Simulation summary

Formula; Theory; Remark; Result
amorphous As32Ge10S58; r2SCAN+rVV10; a learned potential made the glass; "harmonic heat capacity (100 K) 0.272 J/(g K); harmonic heat capacity (150 K) 0.353 J/(g K); harmonic heat capacity (200 K) 0.402 J/(g K); harmonic heat capacity (250 K) 0.431 J/(g K); harmonic heat capacity (300 K) 0.450 J/(g K); harmonic heat capacity (400 K) 0.471 J/(g K)"
B54C46 glass (density 1.868 g/cm³); r2SCAN+rVV10; a learned potential made the glass; "harmonic heat capacity (100 K) 0.188 J/(g K); harmonic heat capacity (150 K) 0.393 J/(g K); harmonic heat capacity (200 K) 0.615 J/(g K); harmonic heat capacity (250 K) 0.829 J/(g K); harmonic heat capacity (300 K) 1.02 J/(g K); harmonic heat capacity (400 K) 1.33 J/(g K)"
Co72Nb6P17C5 glass; r2SCAN; a learned potential made the glass; "harmonic heat capacity (100 K) 0.224 J/(g K); harmonic heat capacity (150 K) 0.312 J/(g K); harmonic heat capacity (200 K) 0.362 J/(g K); harmonic heat capacity (250 K) 0.391 J/(g K); harmonic heat capacity (300 K) 0.410 J/(g K); harmonic heat capacity (400 K) 0.431 J/(g K)"
Ge18Te34Se48 glass; r2SCAN+rVV10; a learned potential made the glass; "harmonic heat capacity (500 K) 0.260 J/(g K); harmonic heat capacity (600 K) 0.261 J/(g K)"